{"formula": "TiCp2Me2 adsorbed on α-cristobalite SiO2(101) with 4.9 single silanols per nm²", "case": "coverage 0.61 per nm², intact", "xc": "r²SCAN+rVV10", "nearest nonbonded approach of adsorbate C to surface H [Å]": 2.44, "maximum adsorption-induced Ti–C bond length change [Å]": 0.042, "largest change in C-C bond length on adsorption [Å]": 0.011}
{"formula": "Nb(NMe2)5 adsorbed on hydroxylated α-Al2O3(0001), with 15.3 bridging OH per nm²", "case": "coverage 0.73 per nm², intact", "xc": "r²SCAN+rVV10", "nearest nonbonded approach of adsorbate C to surface H [Å]": 2.46}
{"formula": "CH₃ adsorbed on the amorphous HfO₂ surface carrying 6.7 OH per square nanometre", "case": "coverage 0.84 per nm², intact", "xc": "r²SCAN+rVV10", "remark": "one small patch, and a learned potential made the glass", "nearest nonbonded approach of adsorbate C to surface H [Å]": 2.19, "maximum adsorption-induced C–H bond length change [Å]": 0.003}
{"formula": "HfCp(NMe2)3 adsorbed on TiN(111), with a full layer of O in the places of the next N, and H on one O in three", "case": "coverage 0.62 per nm², intact", "xc": "r²SCAN+rVV10", "remark": "an idealized termination; at best metastable, as a reacted form is lower in r2SCAN+rVV10", "nearest nonbonded approach of adsorbate C to surface H [Å]": 2.34, "maximum adsorption-induced Hf–C bond length change [Å]": 0.038, "largest change in C-C bond length on adsorption [Å]": 0.011}